First-principles data

dissociation step O2(a) → 2 O(a) over Ir(111) with an adlayer of 2.9 CH2CHCH2 per nm², 1.03 nm² cell by rev-vdW-DF2 (remark: this method missed its lab check on clean surfaces' barriers) → activation barrier from the adsorbed reactant 0.07 eV, reverse activation barrier from the separately adsorbed products 2.41 eV, energy of the transition state less that on the clean surface, both relative to the gas -0.29 eV
unsaturated bond on a Ge atom bonded to three other Ge atoms, close to the interface of HfO2 on Ge(001), 0.7 Å into the Ge from interface 2, the lower (001) face of Ge against HfO2, total charge +1, reaction: Ge-H + H on an anion → bare Ge + H2 by HSE06 (remark: one path at one site in one model; the end was held apart, and is no minimum; the H2 is bound to the site; not checked against measurements) → energy of the final state relative to the neutral dangling bond alone, H2 in the gas and a hole at the valence edge of Ge 0.24 eV
SnCl3 + O2CH dissociation channel of the isolated SnCl3(O2CH) molecule by B2GP-PLYP-D3(BJ)//ωB97X-D3(BJ) (remark: not checked against measurements) → bond dissociation energy at 0 K 3.73 eV
CH3C* -> CH3* + C* at the Si-terminated tetragonal WSi2 (112) surface by optB88-vdW//rev-vdW-DF2 (remark: not checked against measurements; the surface itself rearranges) → reaction energy (each species adsorbed separately) 0.31 eV
a 4-atom Mo cluster on bare Si0.5Ge0.5(100), with buckled dimers (p(2×2)) by r²SCAN+rVV10 (remark: this method missed its lab check; reactions weren't searched for, so a lower one may exist) → energy of a form that breaks surface bonds, relative to the lowest intact form -0.63 eV
gas-phase dissociation SnMe(OH)2 → Sn(OH)2 + CH3 by CCSD(T)//ωB97X-D3(BJ) (remark: not checked against measurements) → bond dissociation energy at 0 K 0.74 eV
surface dissociation step CH3CHCH2* + * → CH3CHCH* + H* on Hf/N-terminated HfN(100) by harmonic transition-state theory on optB88-vdW//rev-vdW-DF2 (remark: the same calculation in rev-vdW-DF2 missed its lab check on barriers; the program warned about an electronic state) → log10 of the forward rate constant in s⁻¹ (200 °C) 4.0, log10 of the forward rate constant in s⁻¹ (300 °C) 5.7, log10 of the forward rate constant in s⁻¹ (400 °C) 6.9, log10 of the backward rate constant in s⁻¹ (300 °C, per site at unit coverages) 5.0, log10 of the reaction probability per collision from the gas (300 °C) -1.7
MgO (Fm-3m), Zn interstitial defect (Zn_i), in the lowest form on its migration path by PBEsol (remark: not checked against measurements) → isotropic principal value of the elastic dipole (positive if it expands the crystal) (charge +2, Fermi level at the valence band top) 24.3 eV
interface between hcp Ti(0001) and hcp Ru(0001), the lowest in energy of 3 small samples, listed from the bottom up, matched at 13:16 surface cells, strained by up to 1.1%, each crystal's close-packed rows turned from the last one's by 14°, with about 50% of the atoms exchanged at random between the two interfacial planes by r²SCAN + Landauer transport (remark: this method missed its lab check on sharp joins of pure metals; the mixing is imposed, and needn't be stable; may not be converged) → specific resistance 2.27 fΩ m², mean electron reflection probability (incident from the lower Ti) 54.6 %, mean electron reflection probability (incident from the upper Ru) 82.2 %, Landauer conductance per area 0.3018 ×10¹⁵ S/m²
o-HfO2 (Pca2₁, polar), clamped to the polar phase's (101) plane at 0% biaxial strain, in its own lowest orientation by r²SCAN+rVV10 → mean Bader charge of Hf 2.73 e, mean Bader charge of O -1.37 e
a-InGaZnO (In:Ga:Zn = 10:1:1), In atom (bonded to 5 O at 2.07 to 2.17 Å) (the higher in coupling of 2 such), defect-free, quenched sample 2 by r²SCAN (remark: such values missed their lab check, which had only other elements; a learned potential made the glass) → quadrupole coupling C_Q of ¹¹⁵In 245 MHz, field-gradient asymmetry η 0.64
Au2Ca2Pb (P4/mbm), r2SCAN structure by r²SCAN + SOC + Boltzmann transport with a constant mean free path (remark: the same calculation in r2SCAN missed its lab check; the mean Hall coefficient's sign depends on the scattering that is assumed) → ordinary weak-field Hall coefficient at 295 K (negative if electron-like) (field along a) 0.363 ×10⁻¹⁰ m³/C, ordinary weak-field Hall coefficient at 295 K (negative if electron-like) (field along c) -0.335 ×10⁻¹⁰ m³/C, ordinary weak-field Hall coefficient at 295 K (negative if electron-like) (averaged over directions) 0.130 ×10⁻¹⁰ m³/C
reaction Ru(Cp)* + H* → Ru* + CpH* on Ru(0001) by RPBE//rev-vdW-DF2 (remark: the saddle is only one stage's, and another may be higher; DFT didn't follow the whole path) → activation barrier from the separately adsorbed reactants 2.26 eV
the gas-phase dissociative ionization e⁻ + SnH3(SiH3) → SnH2(SiH3)⁺ + H + 2 e⁻ by CCSD(T)//ωB97X-D3(BJ) (remark: not checked against measurements) → thermochemical threshold energy at 0 K 10.34 eV
Mo(CO)6 adsorbate on the (010) face of fluorinated β-Ga2O3, 2.9 terminal F/nm² and 8.7 bridging F/nm², coverage 0.73 per nm², intact by ωB97M-V//r²SCAN+rVV10 (remark: not checked against measurements; the surface is metastable, as it has a lower form) → adsorption energy (negative if bound) -1.07 eV
the first intermediate in the aqueous cleavage of the Nb-N bond of NbO(OH)2-NHNbO(OH)2 (a cluster model of the oxidised surface of a nitride of Nb) by HF2⁻, 3 further explicit waters, etchant at 1 mol/L, a path on which the metal first binds the new group; at this point: with the bond whole and a new group other than water on the metal by ωB97M-V/SMD//B3LYP-D4 → Nb-N Wiberg bond order (bond to the leaving group) 0.50, intrinsic atomic orbital charge on the central Nb 1.85 e, intrinsic atomic orbital charge on the leaving N -0.97 e, Nb-F Wiberg bond order (new bond) 0.52
isolated neutral Ni–Zr diatomic system, lowest electronic state found, relative to the separate atoms by scalar-relativistic MP2 (remark: not checked against measurements; far from CCSD(T), as second order isn't enough) → interaction energy (1.3 Å apart) 17.92 eV, interaction energy (1.4 Å apart) 8.089 eV, interaction energy (1.5 Å apart) 2.057 eV, interaction energy (1.6 Å apart) -1.759 eV, interaction energy (1.8 Å apart) -5.308 eV
the B20 CoSi(001) / 7.8 O atoms per nm² / B20 CoSi(001) junction, listed from the bottom up, close-packed rows parallel by r²SCAN (remark: this method missed its lab check; an idealized interface; the parted faces rebuild; a lower structure may exist) → work of separation (at the weakest cut) 2.08 J/m²
CH2NH* → CH2* + NH* reaction on silicon-terminated MnP-type RhSi(011) (axes b < a < c) by r²SCAN+rVV10//rev-vdW-DF2 (remark: not checked against measurements) → reaction energy (each species adsorbed separately) 0.64 eV
monoclinic As2Se3 (P21/c), Ga atom occupying an As lattice site (GaAs), on the 4e site with 3 Se neighbours at a mean 2.42 Å by DD-RSH-CAM → distance from the Ga atom to its nearest neighbour, Se (charge 0) 2.40 Å, displacement of the Ga atom from the lattice site (charge 0) 0.54 Å, distance from the Ga atom to its nearest neighbour, Se (charge -2) 2.61 Å, displacement of the Ga atom from the lattice site (charge -2) 0.28 Å
reduced-density amorphous InGaZnO4 (ρ = 5.24 g cm⁻³), Zn atom (bonded to 4 O at 1.92 to 2.06 Å), defect-free, quenched sample 4 by LAK on r²SCAN geometries (remark: such values missed their lab check; a learned potential made the glass) → quadrupole coupling C_Q of ⁶⁷Zn 26.8 MHz
a-Si3N4 with an areal density of 4.3 per nm² for NH2 and 4.3 per nm² for NH, reaction N-H* + HfCp2Me2 → N-Hf(C5H5)2Me* + CH4 (HfCp2Me2 = bis(cyclopentadienyl)dimethylhafnium) at a full inhibitor layer of acetylacetone (enol) (bound by Hacac + NH2* → C5H7O2* + NH3; 3.4 per nm²), less one molecule per cell,, 1.16 nm² cell, gas at 10 Pa by transition-state theory on rev-vdW-DF2//r²SCAN+rVV10 (remark: not checked against measurements; its edge-sharing tetrahedra may be unusually reactive; one patch of a glass that a learned potential made; the slab has a lower form; with estimated vibrations) → Arrhenius activation energy of the reaction from the adsorbed state (250 °C) 2.74 eV, log10 of the rate constant of the reaction from the adsorbed state in s⁻¹ (250 °C) -15.5, log10 of the reverse rate constant in s⁻¹ (250 °C) -1.9, log10 of the reaction probability per collision (250 °C) -27.7
CF2 adsorbed at the bare (110) facet of GaAs, coverage 0.74 per nm², intact by rev-vdW-DF2//r²SCAN+rVV10 (remark: the same calculation in r2SCAN+rVV10 missed its lab check; a bond of the surface opens) → adsorption energy (negative if bound) -1.19 eV
reaction Mo(N(CH3)2)3(NH3)* → Mo(N(CH3)2)3* + NH3* on Mo/N-terminated β-Mo2N(001) by harmonic transition-state theory on RPBE//rev-vdW-DF2 (remark: the program warned about an electronic state) → log10 of the backward rate constant in s⁻¹ (300 °C, per site at unit coverages) -4.3